1. LiAlS2 (I-42d): PBE0 volume 19.8 Å³/atom